First-principles data

Within HSE06 (partly with r²SCAN force constants) + T-matrix and Boltzmann transport, a Pt-for-Ga substitution (PtGa) in indium gallium zinc oxide (#160) (ordered supercell, q = 0, 1 unpaired e⁻, 1×10²⁰ defects/cm³, averaged over all directions) (remark: the same calculation in r2SCAN missed its lab check; leaves out scattering by the defect's spin or reorientation; the real, disordered material conducts heat much less well; probably a little high, from the phonon mesh) is found to have a relative decrease in lattice thermal conductivity κ_L at 300 K of 32 % and an added lattice thermal resistivity Δ(1/κ_L) at 300 K of 19 m K/kW.